Computed values

Calculations on a surface Al atom (bonded to F and 4 O, and to F of the adsorbate; 1.7 Å below the adsorbate-free surface's top heavy atom) beside intact adsorbed HF on amorphous Al2O3 surface at a coverage of 7.2 F atoms per nm² (θ = 0.90 nm⁻²) with r²SCAN ΔSCF on r²SCAN+rVV10 geometries (remark: its lab check passed, but had no case like this; one small patch, and a learned potential made the glass; the surface is metastable, as it has a lower form; its calibration, in a metal, may not carry over; at best metastable, as a reacted form is lower; a bond of the surface opens) yield an Al 2p3/2 BE (vs. E_vac of the adsorbate-free surface, one-point calibration to experiment) of 82.13 eV.